First-principles data

zinc-blende GaSb (F-43m), S on Sb's site, charge +1 by DFT-PBEsol (remark: the host's gap nearly or wholly closes in this functional) => k_stretch(S–Ga) for the 4 nearest Ga atoms 1.4 eV/Å²